{"compound": "reaction Mo(N(CH3)2)* → Mo(CH3NCH2)* + H* on Mo(111)", "method": "RPBE//rev-vdW-DF2", "remark": "the barrier may be too low, as DFT didn't follow the whole path", "forward activation barrier from the adsorbed reactant [eV]": 0.62}
{"compound": "the reaction Si(CH3)(OC(CF3)(CHC(CF3)(O)))* → SiOC(CF3)(CHC(CF3)(O))* + CH3* on Ru(0001)", "method": "optB88-vdW//rev-vdW-DF2", "remark": "the same calculation in rev-vdW-DF2 missed its lab check", "forward activation barrier from the adsorbed reactant [eV]": 1.13}